DFT results

formula, symmetry, system, functional, result
4H-SiC, P63mc, "interstitial Ir, 4H polytype, charge 0, spin 1/2, about C1 symmetry, nucleus: C with 4 Si at 1.88 to 1.90 Å, 3.01 Å from the atom with the most spin", PBEsol on HSE06 geometries, "A_iso(¹³C) 21.8 MHz; dipolar part of the ¹³C hyperfine interaction, (A∥ − A_iso)/2 2.69 MHz; site spin magnetisation (Voronoi-cell integration) 0.029 electrons"
diamond (C), -, "O_C–Mg_C, charge -1, spin 1/2, about Cs symmetry, nucleus: C with 3 C at 1.48 to 1.50 Å and 1 Mg at 2.55 Å, with the most spin", HSE, "A_iso(¹³C) 152 MHz; dipolar part of the ¹³C hyperfine interaction, (A∥ − A_iso)/2 77.8 MHz; site spin magnetisation (Voronoi-cell integration) 0.662 electrons; site-projected net spin of s character (PAW sphere) 0.035 electrons; Np↑ − Np↓ in the atom's PAW sphere 0.424 electrons"